DFT results

- free-standing (100) slab of polar orthorhombic (Pca21) HfO2 with 6 cation layers, polarization axis c, 1×2 in-plane supercell, no surface passivation, 2 Hf replaced by Dy plus 1 O vacancy per 51 Å², substitution one cation layer below the outermost: r2SCAN+rVV10 (remark: not checked against measurements) mean effective coordination number of Dy 6.3, mean bond length of Dy 2.252 Å, mean Bader charge of Dy 2.07 e, shortest distance from Dy to Dy 3.38 Å, shortest distance from Dy to O vacancy 1.65 Å, mean change in the bond vectors far from the dopants 0.03 Å
- free-standing (100) slab of polar orthorhombic (Pca21) ZrO2 with 6 cation layers, polar axis [001], bare (1×2) slab, 2 Dy on Zr sites and 1 oxygen vacancy per 51 Å², dopants in the topmost cation layer: r2SCAN+rVV10 (remark: not checked against measurements; the doped film is only metastable) mean effective coordination number of Dy 4.5, mean bond length of Dy 2.192 Å, mean Bader charge of Dy 2.08 e, shortest distance from Dy to Dy 3.80 Å, shortest distance from Dy to O vacancy 2.43 Å, mean change in the bond vectors far from the dopants 0.02 Å